At the rev-vdW-DF2 level, atomic I on Si-terminated NiSi2(111) with 15.6 Si per nm² preadsorbed (1.15 nm² cell) shows a minimum adsorbate–surface I–Si distance of 2.53 Å.